Simulation summary

rev-vdW-DF2 predicts that the band of the O-H stretch of weakly hydrogen-bonded OH bonded to Si (the higher in wavenumber of 2 such; 2 modes per cell) at the reacting site before the step O-SiMe3* + ZrCl4 → O-ZrCl3* + SiMe3Cl (earlier: SiMe3(NMe2) binds at O-H and loses NMe2 as HNMe2) on OH-terminated α-cristobalite SiO2(101) with 4.9 single Si-OH groups per nm² (slab model with a cell area of 1.6 nm²) (remark: such values missed their lab check in r2SCAN+rVV10) has an ω_harm (intensity-weighted mean) of 3608 cm⁻¹.